{"compound": "polar o-phase (Pca21) Hf0.5Zr0.5O2 (101) film with 8 layers of metal ions and vacuum on both sides", "system": "polar axis c, Hf and Zr in alternate planes, with 1 × (O replaced by N on the positive face and O replaced by F on the negative face) per 37 Å² cell", "method": "PBEsol on r²SCAN+rVV10 geometries", "remark": "not checked against measurements", "specific surface energy (mean of both faces, relative to the crystal and free HF and NH3 and H2O at 0 K) [J m⁻²]": 1.8, "energy relative to the bulk monoclinic (P21/c) phase and free HF and NH3 and H2O at 0 K [meV per cation]": 561.8, "bulk energy of the parent phase with respect to monoclinic P21/c bulk [meV per cation]": 55.2, "energy change from the bare film (per pair of charges put on the faces, taking up HF and NH3 and giving off H2O, negative if favorable) [eV]": -0.309, "vacuum level step across the film (positive-polarization side minus negative-polarization side) [eV]": -0.62}